Computed values

[r²SCAN] tetragonal Ca5PdCu4 (P4/mmm): heat of formation = -0.13 eV per atom